Q: What does r²SCAN ΔSCF give for the point defect Mg_Sc in cubic Sc₂O₃ (charge -1, on the Sc site with 6 O at 2.12 Å, atom: Sc with 6 O at 2.08 to 2.17 Å, 3.2 Å from the defect) (remark: such values missed their lab check, which had only other elements)?
A: The core-level Sc 2p binding-energy shift (relative to the same site in the perfect crystal) is -0.32 eV, the core-level Sc 2p binding-energy shift (relative to the mean over Sc's sites in the perfect crystal) is -0.35 eV, the initial-state part of the Sc 2p shift (relative to the same site in the perfect crystal) is -0.32 eV and the final-state (screening) part of the Sc 2p shift (relative to the same site in the perfect crystal) is 0.00 eV.